Computed values

With DFT-PBE, we obtain for MgMn5Ir2 (space group Amm2) (remark: doubtful) an average DOS within approximately ±0.2 eV of the Fermi level of 1.050 states/eV per atom, a spin polarization near the Fermi level of -31.34 % and a largest local magnetic moment (spin contribution) of 3.046 μB.
Calculations on Ti3HfO8 (space group Cmmm) (+3% (100) biaxial strain) with PBE+U yield an electron effective mass m* of 1.16 m0.
With DFT-PBEsol, we obtain for Pt3Cs2S2Se2 (space group Fmm2) (+1.5% axial strain in the [100] direction) a volume of 27.6 A^3/atom.
Calculations on Nb2ZrHfO8 (space group C2/m) with MACE-MPA-0 (machine-learned potential) yield a K0 of 203 GPa.
With DFT-PBE, we obtain for AlRuZrMg (space group F-43m) a theoretical energy gap of 0.00 eV.
With DFT (r2SCAN), we obtain for Sn5Ge3 (space group Cm) ([010] axis strained by +3%, remaining dimensions unchanged) an average DOS within approximately ±0.2 eV of the Fermi level of 0.058 states/eV per atom, an E_strained − E_unstrained of 7.247 meV per atom and a σ (uniaxial, tension positive) of 2.616 GPa.
Calculations on Co3Mn (space group Pmmm) with MACE-MPA-0 (machine-learned potential) yield a K0 of 114 GPa.
Calculations on VWO4 (space group I-4m2) with rev-vdW-DF2 yield an E_f of -2.28 eV/atom.
With DFT-PBE, we obtain for PdCo3Si4 (space group Pm) a mean bond length between the Co site and its 10 nearest neighbours of 2.522 Å.
With PET-OMat-S (machine-learned potential), we obtain for Ni4CoMn3 (space group Cmmm) (-0.8% (001) biaxial strain) a volume of 11.7 A^3/atom.
With PBE+D3(BJ), we obtain for tetragonal silver(I) iodide a lattice parameter along the a axis of 4.393 Å, a length of lattice vector c of 6.231 Å, a D_calc of 6.483 g/cm^3, a mean distance to the closest neighbouring atom of 2.885 Å and a minimum distance from Ag to any other atom of 2.885 Å. Experiment gives AgI (iodyrite, hexagonal, P63mc) a density of 5.69 g/cm³ (specific gravity).
With r2SCAN+D3(BJ), we obtain for WSTe (space group Pm) a shortest center-to-vertex distance in the W coordination polyhedron of 2.402 Å and a distance from tungsten to the furthest atom in its first coordination sphere of 2.914 Å.
With DFT-PBEsol, we obtain for Ni3Pd (space group Cmmm) (-3.6% (100) biaxial strain) a lattice parameter along the a axis of 5.265 Å, a length of lattice vector b of 6.843 Å, a length of lattice vector c of 2.480 Å, a D_calc of 10.50 g/cm^3, a mean distance to the closest neighbouring atom of 2.480 Å and a shortest center-to-vertex distance in the Pd coordination polyhedron of 2.480 Å.
Calculations on a two-dimensional crystal of YLaTe6 (+3% equibiaxial in-plane strain) with PET-OMat-S (machine-learned potential) yield an E_strained − E_unstrained of 21.68 meV per atom and a mean in-plane 2D stress (positive = tensile) of 4.383 N/m.
Calculations on Zr2CN (space group P4/mmm) with DFT (r2SCAN) yield an average DOS within approximately ±0.2 eV of the Fermi level of 0.237 states/eV per atom and a Fermi-surface average of vF of 8.529 10⁵ m/s.
With DFT (r2SCAN), we obtain for cubic germanium monoselenide a polycrystalline longitudinal sound velocity of 4.749 km/s, a polycrystalline shear wave velocity of 2.936 km/s and a θD from the mean sound velocity of 343.1 K.
With DFT-PBE, we obtain for Hf2SrBaO6 (space group Fm-3m) a lattice parameter along the a axis of 8.371 Å, a D_calc of 7.675 g/cm^3, a mean distance to the closest neighbouring atom of 2.266 Å, a shortest center-to-vertex distance in the Hf coordination polyhedron of 2.093 Å and a distance from hafnium to the furthest atom in its first coordination sphere of 2.093 Å.
With DFT (r2SCAN), we obtain for WSiC2 (space group P63mc) (pressurized to 5 GPa) an average DOS within approximately ±0.2 eV of the Fermi level of 0.425 states/eV per atom.
Calculations on NbW2TiSi4 (space group Pmm2) with rVV10 (remark: doubtful: it includes the strain energy of another functional's geometry) yield an E_f of -0.13 eV/atom.
Calculations on lead titanium oxide (space group Amm2) (-1% (001) biaxial strain) with PBE0 yield a theoretical minimum direct band gap of 4.475 eV.
Calculations on a two-dimensional crystal of Sn4S2SeTe with SCAN (remark: doubtful: it relaxed to a cell whose proportions differ from the given one's by over 8%) yield a reciprocal of the direction-averaged inverse hole effective mass of 0.343 m0.
With DFT-PBE, we obtain for ZrHf3Si4 (space group Pm) an average DOS within approximately ±0.2 eV of the Fermi level of 0.232 states/eV per atom.
Calculations on gamma-cuprous iodide (-0.75% (111) biaxial strain) with PBEsol+D3 yield a reciprocal of the direction-averaged inverse hole effective mass of 0.433 m0, an E_strained − E_unstrained of 0.758 meV per atom and an average in-plane stress (σxx + σyy)/2 (tensile > 0) of -0.579 GPa. As measured, unstrained CuI (F-43m) has a hole mass of 1.4 m_e (from emission band temperature shift, exciton-electron collision emission).
With rev-vdW-DF2, we obtain for MnI2 (space group C2/m) (+1.2% uniaxial strain along [010]) a magnetic moment of 0.00 μB/atom.
Calculations on Ga2Al2N3As (space group Pm) with rSCAN (remark: doubtful: it includes the strain energy of another functional's geometry) yield an E_f of -0.72 eV/atom.
With vdW-DF-C09, we obtain for CdCl2-type nickel dichloride (-1% (0001) biaxial strain) a lowest zone-center optical phonon frequency (negative if imaginary) of 177.6 cm⁻¹.
Calculations on Ag5InPO6 (space group P312) with MACE-MPA-0 (machine-learned potential) (remark: without LO-TO splitting) yield a highest Γ-point phonon frequency of 635 cm⁻¹.
With revPBE, we obtain for PbZrSi2O8 (space group Imm2) (pressurized to 5 GPa) an electron effective mass m* of 0.29 m0.
Calculations on Hg5Sn (space group R32) (+1.5% uniaxial strain along [0001]) with DFT-PBE yield a lattice parameter along the a axis of 5.865 Å, a length of lattice vector c of 16.16 Å, a D_calc of 11.60 g/cm^3, a mean distance to the closest neighbouring atom of 3.284 Å, a shortest center-to-vertex distance in the Hg coordination polyhedron of 3.279 Å and a distance from mercury to the furthest atom in its first coordination sphere of 3.477 Å.
With DFT-PBE, we obtain for Al3Ga2BN6 (space group P3m1) an electron effective mass m* of 0.29 m0.
Calculations on SnGaZr6 (space group P-6m2) (-1% (0001) biaxial strain) with DFT-PBE yield a strain along the (0001) plane normal of 0.656 %.
With DFT-PBEsol, we obtain for MgSr2B2O6 (space group C2/m) (remark: without LO-TO splitting) a highest Γ-point phonon frequency of 1261 cm⁻¹.